Computed values

With HSE06-D3//r2SCAN+rVV10, we obtain for GaCl3 adsorbed on H-terminated Si(100)-(2×1) with one H per dimer atom (coverage 0.85 per nm², reacted: 1 of its Cl on 1 Si, its Ga on 1 Si, inserted into a surface bond, and in the surface 1 Si-Si bond opened) (remark: not checked against measurements; counts from the monomer, though the vapour can be largely dimers; other products may be lower) a reactive adsorption energy from the gas (negative if exothermic) of -0.93 eV.
With r2SCAN+rVV10, we obtain for SF6 adsorbate on a clean RuAl(110) substrate (coverage 1.00 per nm², reacted: split into SF3 (on Ru), 2 × F (on Al and Ru) and F (on Al), 3 S-F bonds opened) (remark: this method missed its lab check; other products may be lower) a reactive adsorption energy from the gas (negative if exothermic) of -5.84 eV.
Calculations on adsorbed SiH3 on the Si0.5Ge0.5(100)-2×1 surface with singly H-terminated dimers (one H per dimer atom) (coverage 0.82 per nm², reacted: SiH4 (with H from the surface, unbound)) with rev-vdW-DF2//r2SCAN+rVV10 (remark: not checked against measurements; one random arrangement of the alloy; other products may be lower) yield a reactive adsorption energy from the gas (negative if exothermic) of -1.13 eV.
Calculations on hexafluoroacetylacetone (enol) adsorbed on hydroxylated wurtzite ZnO(10-10), with 3.0 terminal OH, 3.0 bridging OH and 3.0 H2O per nm² (coverage 0.75 per nm², reacted: split into C5HO2F6 (on Zn) and H (on O), 1 O-H bond opened) with r2SCAN+rVV10 (remark: not checked against measurements; other products may be lower) yield a reactive adsorption energy from the gas (negative if exothermic) of -1.39 eV.